Calculated properties

r²SCAN predicts that hexagonal La2O3 (P-3m1) (-3% uniaxial strain along [11-20]) has a mean transverse normal strain of 1.438 %.